We ran optB88-vdW on Sc2CN in P4/mmm, No. 123 and found that its DOS within ~0.4 eV of EF is 0.440 states/eV per atom and its formation energy referenced to the Fm-3m phases of ScN and ScC is 33.04 meV atom⁻¹.
We ran DFT-LDA on a phosphorus-for-tin substitution in ordered Si0.5Ge0.375Sn0.125 in P3m1, No. 156 (site fraction 1/4) and found that its DOS within ~0.4 eV of EF is 0.147 states/eV per atom.
We ran GGA-PBE on a zinc-for-copper substitution in CuHf2Sb3 in P-4m2, No. 115 (site fraction 1/4) and found that its DOS within ~0.4 eV of EF is 0.526 states/eV per atom.
We ran GGA-PBE on Pd8SbI in P-4 and found that its DOS within ~0.4 eV of EF is 0.522 states/eV per atom.
We ran GFN1-xTB (tight binding) on an arsenic-for-selenium substitution in WNbS2Se2 in P-6m2, No. 187 (25% As-doped) and found that its DOS within ~0.4 eV of EF is 0.647 states/eV per atom.
We ran GGA-PBEsol on CSi5 in P-6m2, No. 187 and found that its DOS within ~0.4 eV of EF is 0.165 states/eV per atom.
When NbSi3C4 in P3m1 is calculated with GGA-PBEsol, the DOS within ~0.4 eV of EF is 0.252 states/eV per atom.
We ran GGA-PBEsol on Co2PtNi in Pmmm and found that its DOS within ~0.4 eV of EF is 1.150 states/eV per atom, its spin polarization P close to the Fermi level is -63.50 %, its VRH shear modulus G is 121.4 GPa, its Hill-averaged Young's modulus is 312.4 GPa, its maximum spin magnetic moment on a single atom is 1.772 Bohr magnetons and its VRH Poisson's ratio is 0.287.